Computed values

At the DFT (r2SCAN) level, Si on Ti's site paired with one Ti vacancy in TiSi [Pnma] (remark: this method missed its lab check on diffusion in compounds; its lowest form is 2 × Ti vacancy plus Si interstitial; a lower path may exist; uses lower magnetic states in which it wasn't relaxed) shows a saddle-point energy relative to the unreconstructed defect (along b) of 2.45 eV, a migration barrier (along c) of 2.76 eV, an activation energy of diffusion, formation plus migration (along c, stoichiometric crystal at 300 °C) of 8.46 eV and a saddle-point energy relative to the unreconstructed defect (along c) of 2.73 eV.
According to RPBE, the point defect Zr_{i} in Al3Zr4 [P6/mmm] (remark: the same calculation in r2SCAN missed its lab check on diffusion in compounds; its lowest form is Zr on Al's site plus Al interstitial; a lower path may exist) has a saddle-point energy relative to the unreconstructed defect (along c) of 0.46 eV.
At the DFT (PBEsol) level, the Ta adatom on Si-terminated C40 TaSi2(10-11) (top atoms shifted to the lowest form found in the cut's own cell) (remark: the same calculation in r2SCAN missed its lab check on pure metals' adatoms; its lowest form is Ta on Si's site plus Si adatom; a lower path may exist) shows a saddle-point energy relative to the unreconstructed defect (across [010]) of 1.43 eV.
At the DFT (r2SCAN) level, interstitial Hf in HfSi2 [Cmcm] (remark: this method missed its lab check on diffusion in compounds; its lowest form is Hf on Si's site plus Si interstitial; a lower path may exist) shows a saddle-point energy relative to the unreconstructed defect (along b) of 4.33 eV, a migration barrier (along c) of 1.27 eV, an activation energy of diffusion, formation plus migration (along c, stoichiometric crystal at 300 °C) of 7.63 eV, a migration barrier counted from the lowest metastable state on its path (along c) of 0.60 eV and a saddle-point energy relative to the unreconstructed defect (along c) of 1.26 eV.